hybrid DFT (HSE06) run on Ta4Nb2Mo (Cmmm, No. 65) finished: v_t (polycrystal) = 2.053 km/s, elastic Debye temperature θ_D = 263.0 K
DFT-PBEsol run on Li2InCl3 (Immm, No. 71) finished: v_t (polycrystal) = 2.026 km/s, elastic Debye temperature θ_D = 242.6 K
DFT-PBEsol run on Sr3Ca2ZnN3Cl3 (Cm) finished: v_t (polycrystal) = 2.912 km/s, elastic Debye temperature θ_D = 356.8 K
DFT-PBEsol run on SnHfO3 (P2_1/m, No. 11) finished: v_t (polycrystal) = 2.610 km/s, elastic Debye temperature θ_D = 355.8 K
PET-OMat-S (machine-learned potential) run on Ta8Co2SiGe (P422) finished: v_t (polycrystal) = 2.432 km/s, elastic Debye temperature θ_D = 321.1 K
DFT-PBEsol run on ordered In0.2Ga0.8P (I-4m2, No. 119) finished: v_t (polycrystal) = 3.309 km/s, elastic Debye temperature θ_D = 396.0 K
DFT-PBEsol run on Mg4SnZnO6 (P-3m1, No. 164) finished: v_t (polycrystal) = 3.735 km/s, elastic Debye temperature θ_D = 569.4 K
hybrid DFT (HSE06) run on WRuNi2 (P4/mmm, No. 123) finished: v_t (polycrystal) = 3.162 km/s, elastic Debye temperature θ_D = 455.0 K
DFT-PBEsol run on RbVOBrCl3 (P1, No. 1) finished: v_t (polycrystal) = 1.155 km/s, elastic Debye temperature θ_D = 128.9 K
DFT-PBEsol run on ZnCd4SeTe4 (Imm2) finished: v_t (polycrystal) = 1.637 km/s, elastic Debye temperature θ_D = 173.3 K
DFT-PBEsol run on ordered Ba0.5Sr0.5Si2 (C222_1, No. 20) finished: v_t (polycrystal) = 2.968 km/s, elastic Debye temperature θ_D = 341.8 K
DFT-PBEsol run on Li2YSbSe4 (P2/m, No. 10) finished: v_t (polycrystal) = 2.305 km/s, elastic Debye temperature θ_D = 270.4 K
DFT-PBEsol run on MgCdHgTe3 (Imm2, No. 44) finished: v_t (polycrystal) = 1.496 km/s, elastic Debye temperature θ_D = 154.6 K
DFT-PBEsol run on Ca2MgTeS2 (C2/c, No. 15) finished: v_t (polycrystal) = 3.150 km/s, elastic Debye temperature θ_D = 361.8 K
DFT-PBEsol run on Cu3AgGe2Se2Te4 (P1) finished: v_t (polycrystal) = 1.766 km/s, elastic Debye temperature θ_D = 201.2 K
PET-OMAD-S (machine-learned potential) run on Ni2PtTe6 (R-3, No. 148) finished: v_t (polycrystal) = 1.489 km/s, elastic Debye temperature θ_D = 176.0 K